DFT results

With DFT-HSE06, we obtain for Zr5NbC6 (C2/m, no. 12) a D(E) averaged from about 0.4 eV below to about 0.4 eV above EF of 0.159 states/eV per atom. With DFT-r2SCAN, we obtain for Ba2GeTe4 (P2_1/m, no. 11) an elastic-constant Debye temperature TD of 138.9 K. With HISS, we obtain for Ti5MoZn4(110) (P4/mmm, no. 123) (4.5 Å film) a D(E) averaged from about 0.2 eV below to about 0.2 eV above EF of 0.460 states/eV per atom. With DFT-r2SCAN, we obtain for Sc2Au3Ag(110) (P4mm, no. 99) (12.4 Å film) a work function of 4.21 eV. Calculations on a neutral indium monovacancy (V_In) (site 2 of 2) in In3Al2As5 (C2/m, no. 12) (30-atom cell) with DFT-r2SCAN yield a D(E) averaged from about 0.4 eV below to about 0.4 eV above EF of 0.475 states/eV per atom. With vdW-DF2, we obtain for Sc4TaP4N (Immm) (remark: doubtful: the cell and its end members may not have kept one structure) an enthalpy of mixing ΔH_mix from the Immm end members Sc4TaN5 and Sc4TaP5 of 153.6 meV atom⁻¹. With DFT-r2SCAN, we obtain for Cu substituting for Zn in CdZnO2 (I-42d) (1 in 8) (remark: doubtful: the run may have ended in a false, metastable or unconverged electronic or spin state) a net spin magnetic moment per cell of 1.074 Bohr magnetons and a highest spin moment of any atom of 0.659 Bohr magnetons. Calculations on InCo3N (Pm-3m) with N12 yield a D(E) averaged from about 0.4 eV below to about 0.4 eV above EF of 0.815 states/eV per atom, a spin polarization around the Fermi energy of -38.18 % and a highest spin moment of any atom of 0.845 Bohr magnetons. With DFT (LDA), we obtain for CaMgYZn(110) (F-43m, no. 216) (10.4 Å film) a computed band gap of 0.00 eV. Calculations on a neutral Al-on-Sc antisite (site 2 of 2) in ScAl2N3 (Cm) (36-atom cell, from the pure elements) with DFT (LDA) (remark: doubtful: it includes the strain energy of another functional's geometry) yield a ΔEf of 0.37 eV. Calculations on a neutral gallium monovacancy (V_Ga) (site 3 of 4) in Ga4Al3AsSb6 (P1, no. 1) (42-atom cell) with DFT-r2SCAN (remark: doubtful: the moment doesn't fit the electron count, so bands are partly filled on this k-mesh) yield a net spin magnetic moment per cell of 1.216 Bohr magnetons and a highest spin moment of any atom of 0.126 Bohr magnetons. With DFT-PBEsol, we obtain for Fe4GaSn2Ge (I4mm, no. 107) a D(E) averaged from about 0.4 eV below to about 0.4 eV above EF of 0.860 states/eV per atom and an enthalpy of mixing ΔH_mix from the P4/mmm end members Fe4Ga3Ge and Fe4Sn3Ge of 0.464 meV atom⁻¹.